Simulation summary

formula & case & theory & remark & result \\
\hline
aqueous binding of C2O4²⁻ to [Sn(H2O)5]²⁺ yielding [Sn(C2O4)(H2O)2] + 3 H2O & ligand, in any protonation state: oxalate & r²SCAN-D4/SMD//B3LYP-D4 with 12 explicit outer waters & the same calculation in ωB97M-V/SMD missed its lab check; the method's mean absolute error on like measurements is 1.9 log units & log10 of the stability constant at 25 °C 5.5 \\
aqueous-phase complexation of [RuF4(H2O)2]⁻ with F⁻ yielding [RuF5(H2O)]²⁻ and H2O & - & PBE0-D3(BJ)/SMD//B3LYP-D4 with 12 explicit outer waters & the same calculation in ωB97M-V/SMD missed its lab check; the method's mean absolute error on like measurements is 2.2 log units & log10 of the stability constant at 25 °C -5.2 \\
the aqueous equilibrium [Ag(H2O)5]⁺ + C3H2O4²⁻ ⇌ [Ag(C3H2O4)(H2O)2]⁻ + 3 H2O & ligand, in any protonation state: malonate & ωB97M-V/C-PCM//B3LYP-D4 with no outer waters & the same calculation in ωB97M-V/SMD missed its lab check; a structure keeps a stray imaginary mode & log10 of the stability constant at 25 °C 9.3 \\
ligand substitution [Ni(H2O)6]²⁺ + CH3S⁻ ⇄ [Ni(CH3S)(H2O)5]⁺ + H2O in aqueous medium & ligand, in any protonation state: methanethiolate & PBE0-D3(BJ)/SMD//B3LYP-D4 with no outer waters & the same calculation in ωB97M-V/SMD missed its lab check; the method's mean absolute error on like measurements is 8.8 log units & log10 of the stability constant at 25 °C 15.0 \\
displacement of H2O from [Co(H2O)6]³⁺ by NH3 to form [Co(NH3)(H2O)5]³⁺ in aqueous solution & - & ωB97M-V/SMD//B3LYP-D4 with 12 explicit outer waters plus a DLPNO-CCSD(T) correction found without them & the same calculation in ωB97M-V/SMD missed its lab check; the method's mean absolute error on like measurements is 2.3 log units & log10 of the stability constant at 25 °C 10.6 \\
the aqueous equilibrium [FeF4(H2O)2]⁻ + F⁻ ⇌ [FeF5(H2O)]²⁻ + H2O & - & PBE0-D3(BJ)/SMD//B3LYP-D4 with no outer waters & the same calculation in ωB97M-V/SMD missed its lab check; the method's mean absolute error on like measurements is 8.8 log units & log10 of the stability constant at 25 °C 9.3 \\
the aqueous equilibrium [Ru(SO4)(H2O)5]⁺ + SO4²⁻ ⇌ [Ru(SO4)2(H2O)4]⁻ + H2O & ligand, in any protonation state: sulfate & r²SCAN-D4/SMD//B3LYP-D4 with no outer waters & the same calculation in ωB97M-V/SMD missed its lab check; the method's mean absolute error on like measurements is 8.8 log units & log10 of the stability constant at 25 °C 16.7 \\
stepwise complex formation reaction [RhCl(H2O)5]²⁺ + Cl⁻ ⇌ [RhCl2(H2O)4]⁺ + H2O in aqueous medium & - & ωB97M-V/C-PCM//B3LYP-D4 with no outer waters & the same calculation in ωB97M-V/SMD missed its lab check & log10 of the stability constant at 25 °C 14.5 \\
aqueous complexation reaction [Fe(H2O)6]³⁺ + NO3⁻ = [Fe(NO3)(H2O)5]²⁺ + H2O & ligand, in any protonation state: nitrate & r²SCAN-D4/SMD//B3LYP-D4 with 12 explicit outer waters & the same calculation in ωB97M-V/SMD missed its lab check; the method's mean absolute error on like measurements is 1.9 log units & log10 of the stability constant at 25 °C 1.2 \\
complex formation equilibrium NH3 + [Pd(NH3)2(H2O)2]²⁺ ⇌ [Pd(NH3)3(H2O)]²⁺ + H2O in aqueous medium & - & LC-ωPBE-D3(BJ)/SMD//B3LYP-D4 with no outer waters & the same calculation in ωB97M-V/SMD missed its lab check; the method's mean absolute error on like measurements is 8.8 log units & log10 of the stability constant at 25 °C 12.4 \\
[Sn(NH3)3(H2O)2]²⁺ + NH3 = [Sn(NH3)4]²⁺ + 2 H2O (aqueous) & - & r²SCAN-D4/SMD//B3LYP-D4 with no outer waters & the same calculation in ωB97M-V/SMD missed its lab check; the method's mean absolute error on like measurements is 8.8 log units & log10 of the stability constant at 25 °C 3.0 \\
the aqueous equilibrium [TiCl5(H2O)]⁻ + Cl⁻ ⇌ [TiCl6]²⁻ + H2O & - & DLPNO-CCSD(T)/CBS//B3LYP-D4 plus ωB97M-V/SMD solvation with no outer waters & the same calculation in ωB97M-V/SMD missed its lab check; the method's mean absolute error on like measurements is 9.5 log units & log10 of the stability constant at 25 °C 3.7 \\
the aqueous equilibrium [Ni(H2O)6]²⁺ + NO2⁻ ⇌ [Ni(NO2)(H2O)4]⁺ + 2 H2O & ligand, in any protonation state: nitrite & ωB97M-V/C-PCM//B3LYP-D4 with no outer waters & the same calculation in ωB97M-V/SMD missed its lab check & log10 of the stability constant at 25 °C 7.5 \\
displacement of H2O from [Fe(NH3)2(H2O)4]³⁺ by NH3 to form [Fe(NH3)3(H2O)3]³⁺ in aqueous solution & - & ωB97M-V/SMD//B3LYP-D4 with no outer waters & this method missed its lab check; the method's mean absolute error on like measurements is 8.1 log units & log10 of the stability constant at 25 °C 6.1; standard molar Gibbs energy of reaction at 25 °C -34.8 kJ/mol \\
the aqueous equilibrium [Ni(H2O)6]²⁺ + C2O4²⁻ ⇌ [Ni(C2O4)(H2O)4] + 2 H2O & ligand, in any protonation state: oxalate & ωB97M-V/SMD//B3LYP-D4 with 12 explicit outer waters & this method missed its lab check; the method's mean absolute error on like measurements is 1.8 log units & log10 of the stability constant at 25 °C 9.4; standard molar Gibbs energy of reaction at 25 °C -53.9 kJ/mol \\
the aqueous equilibrium [ZrCl4(H2O)2] + Cl⁻ ⇌ [ZrCl5(H2O)]⁻ + H2O & - & ωB97M-V/SMD//B3LYP-D4 with no outer waters & this method missed its lab check; the method's mean absolute error on like measurements is 8.1 log units & log10 of the stability constant at 25 °C 8.0; standard molar Gibbs energy of reaction at 25 °C -45.7 kJ/mol \\
the aqueous equilibrium [Zn(HO2)2(H2O)3] + HO2⁻ ⇌ [Zn(HO2)3(H2O)2]⁻ + H2O & ligand, in any protonation state: peroxide & ωB97M-V/SMD//B3LYP-D4 with 12 explicit outer waters & this method missed its lab check; the method's mean absolute error on like measurements is 1.8 log units & log10 of the stability constant at 25 °C -1.0; standard molar Gibbs energy of reaction at 25 °C 5.6 kJ/mol \\
ligand substitution [Ni(H2O)6]²⁺ + HS⁻ ⇄ [Ni(HS)(H2O)5]⁺ + H2O in aqueous medium & ligand, in any protonation state: sulfide & ωB97M-V/C-PCM//B3LYP-D4 with no outer waters & the same calculation in ωB97M-V/SMD missed its lab check & log10 of the stability constant at 25 °C 10.6 \\
the aqueous equilibrium [In(H2O)6]³⁺ + C2H3O3⁻ ⇌ [In(C2H3O3)(H2O)4]²⁺ + 2 H2O & ligand, in any protonation state: glycolate & PBE0-D3(BJ)/SMD//B3LYP-D4 with 12 explicit outer waters & the same calculation in ωB97M-V/SMD missed its lab check; the method's mean absolute error on like measurements is 2.2 log units & log10 of the stability constant at 25 °C 5.6 \\
reaction [Ru(H2O)6]³⁺ + C4H13N3 ⇌ [Ru(C4H13N3)(H2O)3]³⁺ + 3 H2O in aqueous solution & ligand, in any protonation state: diethylenetriamine & r²SCAN-D4/SMD//B3LYP-D4 with 12 explicit outer waters & the same calculation in ωB97M-V/SMD missed its lab check; the method's mean absolute error on like measurements is 1.9 log units & log10 of the stability constant at 25 °C 28.3 \\
reaction [Cu(H2O)4]⁺ + C2H3N3 ⇌ [Cu(C2H3N3)(H2O)2]⁺ + 2 H2O in water & ligand, in any protonation state: 1,2,4-triazole & PBE0-D3(BJ)/SMD//B3LYP-D4 with no outer waters & the same calculation in ωB97M-V/SMD missed its lab check; the method's mean absolute error on like measurements is 8.8 log units & log10 of the stability constant at 25 °C 6.1 \\
complex formation equilibrium [Ga(H2O)6]³⁺ + C4H5NO4²⁻ ⇄ [Ga(C4H5NO4)(H2O)3]⁺ + 3 H2O in aqueous medium & ligand, in any protonation state: iminodiacetate & ωB97M-V/SMD//B3LYP-D4 with no outer waters & this method missed its lab check; the method's mean absolute error on like measurements is 8.1 log units & log10 of the stability constant at 25 °C 34.1; standard molar Gibbs energy of reaction at 25 °C -194.5 kJ/mol \\
ligand substitution [Fe(H2O)6]²⁺ + C2H2N3⁻ ⇄ [Fe(C2H2N3)(H2O)5]⁺ + H2O in aqueous medium & ligand, in any protonation state: 1,2,4-triazole & ωB97M-V/SMD//B3LYP-D4 with 12 explicit outer waters & this method missed its lab check; the method's mean absolute error on like measurements is 1.8 log units & log10 of the stability constant at 25 °C 4.8; standard molar Gibbs energy of reaction at 25 °C -27.5 kJ/mol \\
complex formation equilibrium [Cr(H2O)6]³⁺ + C2H6O7P2²⁻ ⇄ [Cr(C2H6O7P2)(H2O)4]⁺ + 2 H2O in aqueous medium & ligand, in any protonation state: 1-hydroxyethane-1,1-diphosphonate & r²SCAN-D4/SMD//B3LYP-D4 with 12 explicit outer waters & the same calculation in ωB97M-V/SMD missed its lab check; the method's mean absolute error on like measurements is 1.9 log units & log10 of the stability constant at 25 °C 9.3 \\
the aqueous equilibrium [PdCl2(H2O)2] + Cl⁻ ⇌ [PdCl3(H2O)]⁻ + H2O & - & ωB97M-V/SMD//B3LYP-D4 with 12 explicit outer waters & this method missed its lab check; the method's mean absolute error on like measurements is 1.8 log units & log10 of the stability constant at 25 °C 2.6; standard molar Gibbs energy of reaction at 25 °C -14.7 kJ/mol \\
the aqueous equilibrium [Ga(H2O)6]³⁺ + C6H4NO2⁻ ⇌ [Ga(C6H4NO2)(H2O)4]²⁺ + 2 H2O & ligand, in any protonation state: picolinate & r²SCAN-D4/SMD//B3LYP-D4 with 12 explicit outer waters & the same calculation in ωB97M-V/SMD missed its lab check; the method's mean absolute error on like measurements is 1.9 log units & log10 of the stability constant at 25 °C 6.3 \\
displacement of H2O from [Fe(H2O)6]³⁺ by C3H4N2 to form [Fe(C3H4N2)(H2O)5]³⁺ in aqueous solution & ligand, in any protonation state: imidazole & r²SCAN-D4/SMD//B3LYP-D4 with no outer waters & the same calculation in ωB97M-V/SMD missed its lab check; the method's mean absolute error on like measurements is 8.8 log units & log10 of the stability constant at 25 °C 5.9 \\
aqueous complexation reaction [Fe(H2O)6]³⁺ + C3H6NO2⁻ = [Fe(C3H7NO2)(OH)(H2O)4]²⁺ + H2O & ligand, in any protonation state: L-alaninate & PBE0-D3(BJ)/SMD//B3LYP-D4 with 12 explicit outer waters & the same calculation in ωB97M-V/SMD missed its lab check; the method's mean absolute error on like measurements is 2.2 log units & log10 of the stability constant at 25 °C 9.6 \\
the aqueous equilibrium [In(H2O)6]³⁺ + C10H8N2 ⇌ [In(C10H8N2)(H2O)4]³⁺ + 2 H2O & ligand, in any protonation state: 2,2′-bipyridine & PBE0-D3(BJ)/SMD//B3LYP-D4 with no outer waters & the same calculation in ωB97M-V/SMD missed its lab check; the method's mean absolute error on like measurements is 8.8 log units & log10 of the stability constant at 25 °C 13.8 \\
aqueous binding of C2H6O7P2²⁻ to [Ca(H2O)9]²⁺ yielding [Ca(C2H6O7P2)(H2O)5] + 4 H2O & ligand, in any protonation state: 1-hydroxyethane-1,1-diphosphonate & PBE0-D3(BJ)/SMD//B3LYP-D4 with no outer waters & the same calculation in ωB97M-V/SMD missed its lab check; the method's mean absolute error on like measurements is 8.8 log units & log10 of the stability constant at 25 °C 16.6 \\
aqueous equilibrium [LaF4(H2O)3]⁻ + F⁻ ⇌ [LaF5(H2O)]²⁻ + 2 H2O & - & r²SCAN-D4/SMD//B3LYP-D4 with 12 explicit outer waters & the same calculation in ωB97M-V/SMD missed its lab check; the method's mean absolute error on like measurements is 1.9 log units & log10 of the stability constant at 25 °C -5.6 \\
the aqueous equilibrium [Cd(H2O)7]²⁺ + C2O4²⁻ ⇌ [Cd(C2O4)(H2O)4] + 3 H2O & ligand, in any protonation state: oxalate & r²SCAN-D4/SMD//B3LYP-D4 with no outer waters & the same calculation in ωB97M-V/SMD missed its lab check; the method's mean absolute error on like measurements is 8.8 log units & log10 of the stability constant at 25 °C 11.6 \\